First-principles data

Ni0.44Au0.31B0.18P0.07 glass | DFT-r2SCAN (remark: a learned potential made the glass; this method failed its lab check) | κ_total(100 K): 2.06 W/(m·K) | κ_total(150 K): 2.98 W/(m·K) | κ_total(200 K): 3.87 W/(m·K) | κ_total(250 K): 4.77 W/(m·K) | κ_total(400 K): 7.54 W/(m·K) | κ_total(500 K): 9.43 W/(m·K)
Ta0.38Ni0.26W0.14B0.22 glass | DFT-r2SCAN (remark: a learned potential made the glass; this method failed its lab check) | κ_total(600 K): 8.90 W/(m·K)